{"formula": "bare (100)-oriented TiC surface", "case": "ordered monolayer of the amine C12H27N (R-NH2 → RNH2*, R = dodecyl), 4.29 molecules per square nanometre, with 2 in the computational cell", "xc": "optB88-vdW on rev-vdW-DF2 geometries", "remark": "this kind of calculation missed its lab check; such changes were mostly too negative; noisy by about 0.05 eV", "work function change upon coating [eV]": -2.29}
{"formula": "atomic H on the Mo/Si-terminated tetragonal MoSi2(110) surface", "case": "H areal density 1.9 nm⁻², minimum-energy site", "xc": "RPBE on rescaled rev-vdW-DF2 geometries", "remark": "the same calculation in rev-vdW-DF2 missed its lab check on pure metals", "chemisorption energy of hydrogen (reference: 0.5 H2 gas, exothermic negative) [eV]": -0.13}
{"formula": "hydrolysis of the Si–C bond in Si(OH)3-CH2Si(OH)3 (a cluster model of SiC or SiCO) by water in aqueous solution", "case": "in neat water with 3 additional explicit waters, associative route", "xc": "ωB97M-V/SMD//B3LYP-D4", "remark": "this method missed its lab check", "ΔG‡ at 25 °C (maximum rise in G from the reactants or any prior minimum) [kJ/mol]": 171.9, "lg(k/s⁻¹) per bond from Eyring theory in pure H2O at 25 °C": -17.3}
{"formula": "H/Si(001)-(2×1), H-covered everywhere but the reaction site", "case": "reaction SiH2Br2(g) → SiH2Br* + Br* (dissociative adsorption) at neighbouring atoms of two dimers in one row (bare Si and bare Si), 2.36 nm² simulation cell", "xc": "r2SCAN+rVV10", "remark": "not checked against measurements", "energy of adsorption before reaction, with negative values for bound states [eV]": -0.42, "product energy referenced to the separated reactants [eV]": -2.63}
{"formula": "formation of Sn(SiCl3)Cl from SnCl2 and SiCl2 via gas-phase insertion", "xc": "ωB97X-D3(BJ)", "distance in the product between the formerly bonded Sn and Cl atoms [Å]": 3.87, "product Mayer bond order for the broken tin–chlorine bond": 0.04, "length of the newly formed Sn–Si bond in the product [Å]": 2.61, "product Mayer bond order for the newly created Sn–Si bond": 0.89, "length of the newly formed Si–Cl bond in the product [Å]": 2.05, "product Mayer bond order for the newly created Si–Cl bond": 1.17}
{"formula": "a Si dangling bond (backed by two N and one O) with added S near the interface of Si4O5N2 on Si(001)", "case": "1.9 Å into the amorphous Si4O5N2 from interface 1", "xc": "TASK", "remark": "one site in one model; shallow levels aren't counted; a lower structure may be missing", "most stable defect charge state with the Fermi energy at the top of the silicon valence band [e]": 0.00, "stable charge state with the Fermi level at the conduction band minimum of Si [e]": -1}
{"formula": "substitution of H2O in [Ru(H2O)6]²⁺ by Br⁻ to give [RuBr(H2O)5]⁺ in water", "xc": "ωB97M-V/SMD//B3LYP-D4 with no outer waters", "remark": "this method missed its lab check; the method's mean absolute error on like measurements is 9.3 log units", "log10 K_assoc at T = 25 °C": 8.3, "standard Gibbs free energy change for the reaction at 25 °C [kJ/mol]": -47.3}
{"formula": "gaseous TeS", "case": "name: tellurium monosulfide", "xc": "G0W0@ωB97X-D3(BJ)//ωB97X-D3(BJ)", "remark": "not checked against measurements", "binding energy of occupied level 7, counted from the highest, with levels of like energy grouped [eV]": 18.7, "binding energy of occupied level 8, counted from the highest, with levels of like energy grouped [eV]": 22.3, "binding energy of occupied level 9, counted from the highest, with levels of like energy grouped [eV]": 23.0}
{"formula": "monoclinic ZrO2", "case": "Nb_Zr defect, charge 0, spin 1/2, about C1 symmetry, nucleus: O with 1 Nb at 2.13 Å and 3 Zr at 2.16 to 2.27 Å, 2.13 Å from the atom with the most spin", "xc": "r2SCAN on HSE06 geometries", "remark": "in a test radical the isotropic part was over 25% off the all-electron value", "isotropic hyperfine parameter a for ¹⁷O [MHz]": -1.24, "electron–nuclear dipolar coupling constant T for ¹⁷O (A∥ = A_iso + 2T) [MHz]": -2.80}
{"formula": "rupture of the Si–N linkage of Si(NH2)F2-N(SiH3)2, a molecular model of silicon nitride, by HF together with HCl in aqueous medium", "case": "reactants plus 3 explicit H2O, preformed etchant complex conc. 1 M, associative mechanism", "xc": "r2SCAN-D4/SMD//B3LYP-D4", "remark": "this method missed its lab check; the change with temperature is unreliable; a structure keeps a stray imaginary mode; probably overstates the barrier, as another protonated group would leave first; ωB97M-V's Si-N barriers are far below those from measured etch rates", "log10 k (Eyring, per bond, k in s⁻¹, 80 °C, 1 M preassociated etchant)": 8.3}
{"formula": "clean Ir(111)", "case": "ordered monolayer of the thiol C11H24OS (R-SH → RS* + ½ H2, R = 11-hydroxyundecyl), 4.49 molecules per square nanometre, with 2 in the computational cell", "xc": "BEEF-vdW on rev-vdW-DF2 geometries", "remark": "not checked against measurements; a thicker slab probably binds a little more strongly", "SAM formation energy per molecule vs the unfunctionalized surface and gas-phase precursor (negative if exothermic) [eV]": -2.10}
{"formula": "amorphous oxide of Ga and Zn in the atomic ratio 1:1", "case": "O atom (bonded to 3 Ga; 3.01 Å from the defect) at interstitial H (charge -1; as a hydroxyl; nearest metals Zn at 2.6 Å, Ga at 2.6 Å, Zn at 2.7 Å, Zn at 2.8 Å and Ga at 2.9 Å)", "xc": "r2SCAN", "remark": "such values missed their lab check; a learned potential made the glass; metals trap two of the electrons", "¹⁷O quadrupolar coupling constant C_Q [MHz]": 5.45, "quadrupolar asymmetry parameter η_Q": 0.73}